With TM, we obtain for CoPd₇ in Fm3̄m, cubic an electronic density of states near the Fermi level (within about 0.2 eV) of 1.569 states/eV per atom, a spin polarisation in the vicinity of the Fermi level of -60.31 % and a largest local spin magnetic moment μ_spin of 2.209 μB.
With PET-OMat-S (machine-learned potential), we obtain for NiAuAgIn2 in P3m1 a frequency of the lowest Γ-point optical mode (negative values denote imaginary frequencies) of 55.64 1/cm.
Calculations on Hf₃Co₂Cu₃ in P6̄2m, hexagonal with MS-B86bl yield a formation energy from the elements of -0.2 eV per atom.
Calculations on Ga₃PAs₂ in I4̄m2, tetragonal (at the lattice parameters of In₃PAs₂) with DFT (PBEsol) yield a Hill-averaged shear modulus GH of 31.21 GPa, a VRH Young's modulus of 61.90 GPa, an elastic stiffness coefficient c11 of 63.67 GPa, an elastic stiffness coefficient c12 of -5.11 GPa, an elastic stiffness coefficient c13 of 1.98 GPa and an elastic stiffness coefficient c33 of 57.62 GPa.
With DFT (PBEsol), we obtain for InFeIr2 in Fm-3m an elastic stiffness coefficient c12 of 218.0 GPa, an elastic stiffness coefficient c44 of 94.64 GPa, a largest local spin magnetic moment μ_spin of 3.158 μB and a νH of 0.409.
Calculations on K₃SiF₇ in P4/mbm, tetragonal with DFT (PBEsol) yield a V/N of 15 Å³ per atom.
With DFT (PBEsol), we obtain for Sc6ZnHgN2 in R32 a V/N of 17 Å³ per atom.
When unstrained CsPbI3 (phase not stated) is measured, the refractive index is 2.46 (at 435 nm). Calculations on CsPbI₃ in Cmcm, orthorhombic ((001) biaxial strain, ε = +1.6%) with mTASK yield an onset energy of strong light absorption (abs. coeff. 10/μm) of 3.957 eV, a reflectance at 589 nm of 10.69 %, a refractive index n (λ = 589 nm) of 1.972, a k at 589 nm of 0.000, a refractive index n (λ = 193 nm) of 0.944 and a k at 193 nm of 1.479.